DFT results

Within GGA-PBEsol, a neutral vacant O site (next to 4 Cr) in CaTi2O4-type magnesium chromite (42-site supercell) (remark: not the ground state) is found to have a net spin moment of the cell of 36 μB and a largest spin moment on one atom of 2.498 μB.
Within DFT-LDA, substitutional Al on the Cr site in 2H-chromium disulfide (P63/mmc) (on 1 of 8 sublattice sites) (remark: doubtful: the moment doesn't fit the electron count, so bands are partly filled on this k-mesh) is found to have a net spin moment of the cell of 2.734 μB and a largest spin moment on one atom of 1.094 μB.
A neutral vacant N site (site 7 of 7) in Ga4Al4N7P (Cm) (32-site supercell) was studied in r2SCAN+D3(BJ), where its net spin moment of the cell equals 0.997 μB and its largest spin moment on one atom equals 0.068 μB.
Sb substituting for P in CrPS4 (C2/m) (1 in 6) was studied in MGGAC, where its net spin moment of the cell equals 17.95 μB and its largest spin moment on one atom equals 2.988 μB.